Formula; Space group; Case; Theory; Change in total supercell magnetisation on introducing a vacancy [μ_B]
Ru4CdPb3O14; R-3m; V(O) (q = 0) defect; r2SCAN+U; 2.15
Ru4GeSi3; R3; V(Si) (q = 0) defect; DFT-r2SCAN; 0.96
Ti11GeSi4; I422; V(Ti) (q = 0) defect; DFT-r2SCAN; 0.00
Pt2Co3Fe; P2/c; V(Fe) (q = 0) defect; DFT-r2SCAN; -2.23
Ga5Sc3O12; Ia-3d; V(O) (q = 0) defect; DFT-HSE06; 0.00
SrO3; Aea2; neutral Sr vacancy; DFT-r2SCAN; 0.00
BiLa3O2S4; P2_1/m; V(S) (q = 0) defect; r2SCAN+rVV10; 0.00
Ga17ZnN18; Cm; V(N) (q = 0) defect; DFT-r2SCAN; 0.81